When the (100) facet of KCu$_{3}$S$_{2}$ (space group C2/m, no. 12) (6.6 Å slab) is calculated with DFT-r2SCAN (remark: doubtful: it includes the strain energy of another functional's geometry), the surface energy σ is 0.39 J m-2.

We ran DFT-PBE on the (010) facet of SnPbSi$_{4}$Ge$_{6}$ (space group Cm, no. 8) (12.2 Å slab) (remark: doubtful: it includes the strain energy of another functional's geometry) and found that its surface energy σ is 0.94 J m-2.

When the (100) facet of rutile-type RhO$_{2}$ (4.5 Å slab) is calculated with SevenNet-l3i5 (machine-learned potential), the surface energy σ is 1.34 J m-2.

When the (110) surface of VW2Si6 (space group Immm) (8.8 Å film) is calculated with DFT-PBEsol, the surface energy σ is 2.51 J m-2.

We ran DFT-PBE on the (001) facet of rock-salt YAs (space group Fm-3m, no. 225) (5.8 Å slab) and found that its surface energy σ is 0.65 J m-2.

We ran DFT-PBE on the (11-20) facet of TiMoN$_{2}$ (space group P-6m2, no. 187) (8.5 Å slab) (remark: doubtful: it includes the strain energy of another functional's geometry) and found that its surface energy σ is 2.55 J m-2.

We ran MACE-MPA-0 (machine-learned potential) on the (11-20) facet of ScInN$_{2}$ (space group R-3m, no. 166) (4.9 Å slab) and found that its surface energy σ is 1.90 J m-2.

When the (11-20) facet of Al$_{2}$PSb (space group R3m, no. 160) (4.1 Å slab) is calculated with DFT (LDA) (remark: doubtful: it includes the strain energy of another functional's geometry), the surface energy σ is 0.63 J m-2.

When the (11-20) facet of La$_{3}$ScGe$_{3}$ (space group P-6m2, no. 187) (4.7 Å slab) is calculated with DFT-PBE, the surface energy σ is 0.89 J m-2.

We ran PET-OMAD-S (machine-learned potential) on the (11-20) facet of ZrTiN$_{2}$ (space group R-3m, no. 166) (4.7 Å slab) and found that its surface energy σ is 2.94 J m-2.

We ran DFT-PBEsol on the (11-20) facet of B$_{2}$NP (space group R3m, no. 160) (5.8 Å slab) and found that its surface energy σ is 0.21 J m-2.

When the (0001) facet of alpha-Co (18.1 Å slab) is calculated with PW91 (remark: doubtful: it includes the strain energy of another functional's geometry), the surface energy σ is 2.11 J m-2. As measured, Co (β (HCP), P63/mmc) has a mean surface energy of 2.1 J/m².

We ran CHGNet 0.3.0 (machine-learned potential) on the (0001) facet of corundum-type In$_{2}$O$_{3}$ (space group R-3c, no. 167) (9.8 Å slab) and found that its surface energy σ is 0.76 J m-2.

When the (11-20) facet of ZrNbBSi (space group R3m, no. 160) (5.1 Å slab) is calculated with WC (remark: doubtful: it includes the strain energy of another functional's geometry), the surface energy σ is 2.60 J m-2.

We ran DFT-PBE on the (010) facet of CoAuSi$_{2}$ (space group Pmc2$_{1}$, no. 26) (6.0 Å slab) and found that its surface energy σ is 1.33 J m-2.

We ran DFT-r2SCAN on the (010) facet of SnSiO$_{4}$ (space group Cmmm, no. 65) (12.9 Å slab) and found that its surface energy σ is 1.42 J m-2.

We ran DFT-PBEsol on the (100) surface of Y2Pd2Pb (space group P4/mbm) (3.9 Å film) and found that its surface energy σ is 1.36 J m-2.

We ran PET-MAD-S 1.6 (machine-learned potential) on the (11-20) facet of Ga$_{2}$AsSb (space group R3m, no. 160) (8.3 Å slab) and found that its surface energy σ is 0.56 J m-2.

When the (001) facet of LuN (space group Fm-3m, no. 225) (9.5 Å slab) is calculated with DFT-PBE, the surface energy σ is 1.15 J m-2.

When the (110) facet of zinc-blende ZnS (space group F-43m, no. 216) (5.7 Å slab) is calculated with PBE+D3(BJ), the surface energy σ is 0.71 J m-2.

We ran RPBE on the (100) facet of theta-Al$_{2}$O$_{3}$ (5.8 Å slab) (remark: doubtful: it includes the strain energy of another functional's geometry) and found that its surface energy σ is 0.38 J m-2. Measurements on Al2O3 (phase not stated) find a mean surface energy of 0.905 J/m² (polycrystal).

We ran DFT-PBEsol on the (010) facet of MoP$_{2}$ (space group Cmc2$_{1}$, no. 36) (11.1 Å slab) and found that its surface energy σ is 1.58 J m-2.

When the (101) facet of AlIn (space group P4/mmm, no. 123) (5.1 Å slab) is calculated with PET-OMat-S (machine-learned potential), the surface energy σ is 0.35 J m-2.

When the (11-20) facet of 3R-CaSi$_{2}$ (7.6 Å slab) is calculated with SevenNet-0 (machine-learned potential), the surface energy σ is 0.78 J m-2.